| formula | case | method | remark | shortest Ir–Ir bond length [Å] | longest Ir–Ir bond length [Å] | interatomic distance of the Ir-O bond (substrate to adsorbate) [Å] |
|---|---|---|---|---|---|---|
| Ir(111) surface with a 1/4 ML (2×2) oxygen overlayer in fcc hollow sites | surface Ir atom (bonded to 9 Ir, and to O of the adsorbate; 1.2 Å below the adsorbate-free surface's top heavy atom) beside reacted MoOCl4 (split into Cl3MoO (on Ir and O) and Cl (on Ir)), surface coverage 0.98 nm⁻² | r2SCAN+rVV10 | other products may be lower | 2.68 | 2.76 | 2.06 |